PdAu (1 1 0) surface (Pm3̄m), 13.7 Å slab
functional: rev-vdW-DF2
density of states within about 0.2 eV of the Fermi energy: 0.754 states/eV per atom

Ni2TlS2, (101) film, about 7 Å thick, with Se for the outermost S
functional: WC
density of states within about 0.2 eV of the Fermi energy: 0.978 states/eV per atom

ZrCoNiSi₂ (1 0 0) surface (I4̄m2), 3.7 Å slab
functional: LDA
density of states within about 0.2 eV of the Fermi energy: 0.665 states/eV per atom
maximum site-projected spin moment: 0.000 μ_B

ZrTi₂N₃ (1 1 0) surface (I4/mmm), 8.7 Å slab
functional: r²SCAN
density of states within about 0.2 eV of the Fermi energy: 0.470 states/eV per atom

ZrTe₂ (P3̄m1), two-dimensional (2D) nanosheet, 4 layers thick
functional: WC
density of states within about 0.2 eV of the Fermi energy: 0.334 states/eV per atom

FeSb₂, (010)-oriented film, approx. thickness 13 Å, P instead of the outermost Sb
functional: PBE
density of states within about 0.2 eV of the Fermi energy: 0.593 states/eV per atom
spin polarization near the Fermi level: -29.94 %
maximum site-projected spin moment: 0.826 μ_B

ZrGa₃ (1 0 0) surface (I4/mmm), 5.9 Å slab
functional: PBE
density of states within about 0.2 eV of the Fermi energy: 0.611 states/eV per atom

Ag (Fm-3m)
functional: SCAN
density of states within about 0.2 eV of the Fermi energy: 0.264 states/eV per atom
⟨v_F⟩: 14.49 10⁵ m/s

Al₂Ru (1 1 0) surface (Fm3̄m), 8.2 Å slab
functional: optB88-vdW
density of states within about 0.2 eV of the Fermi energy: 0.574 states/eV per atom

L12 MgAg₃ (1 1 1) surface, 9.4 Å slab
functional: PBEsol
remark: doubtful
density of states within about 0.2 eV of the Fermi energy: 0.362 states/eV per atom

HfTiGe₂Si₂ (1 1 0) surface (F222), 6.5 Å slab
functional: PBEsol
density of states within about 0.2 eV of the Fermi energy: 0.452 states/eV per atom

ordered Zr₀.₅Ti₀.₅Si₂ (0 1 0) surface (Amm2), 3.6 Å slab
functional: PBE
density of states within about 0.2 eV of the Fermi energy: 0.989 states/eV per atom

Fe₂CoNi (1 1 0) surface (P4/mmm), 4.1 Å slab
functional: AM05
remark: doubtful: the cells may differ in a second way, such as a distortion that only some of them made, so their differences needn't come from the stated change
density of states within about 0.2 eV of the Fermi energy: 0.823 states/eV per atom
spin polarization near the Fermi level: -61.21 %
maximum site-projected spin moment: 2.944 μ_B

C49 TiSi₂ (0 0 1) surface (Cmcm), 9.0 Å slab
functional: PBE
density of states within about 0.2 eV of the Fermi energy: 0.364 states/eV per atom

ordered W₀.₅Mo₀.₅ (0 1 0) surface (Imma), 6.7 Å slab
functional: PBEsol
remark: doubtful
density of states within about 0.2 eV of the Fermi energy: 0.911 states/eV per atom

TaP (P6̄m2)
functional: LDA
density of states within about 0.2 eV of the Fermi energy: 0.150 states/eV per atom
⟨v_F⟩: 4.001 10⁵ m/s

fcc Rh (1 1 0) surface, 8.0 Å slab
functional: PBE
density of states within about 0.2 eV of the Fermi energy: 1.606 states/eV per atom

Li2Pt (P6/mmm)
functional: PBEsol
density of states within about 0.2 eV of the Fermi energy: 0.234 states/eV per atom
⟨v_F⟩: 8.033 10⁵ m/s

CaN2, (100) film, about 9 Å thick
functional: PBE+D3
density of states within about 0.2 eV of the Fermi energy: 0.598 states/eV per atom

TaMoS₄ (Pm)
functional: PBE+D3(BJ)
density of states within about 0.2 eV of the Fermi energy: 0.440 states/eV per atom

NiSi, (001)-oriented film, approx. thickness 8 Å, Ge instead of the outermost Si
functional: rev-vdW-DF2
density of states within about 0.2 eV of the Fermi energy: 0.386 states/eV per atom

MgMnGe (0 0 1) surface (P4/nmm), 19.3 Å slab
functional: PBE
density of states within about 0.2 eV of the Fermi energy: 0.571 states/eV per atom
maximum site-projected spin moment: 2.120 μ_B

CoCuAl (1 1 0) surface (F4̄3m), 3.9 Å slab
functional: r²SCAN
density of states within about 0.2 eV of the Fermi energy: 0.554 states/eV per atom
spin polarization near the Fermi level: -28.44 %
maximum site-projected spin moment: 1.536 μ_B

LaIrSi3 (I4mm), (100) surface, 6.4 Å film
functional: r²SCAN
density of states within about 0.2 eV of the Fermi energy: 0.337 states/eV per atom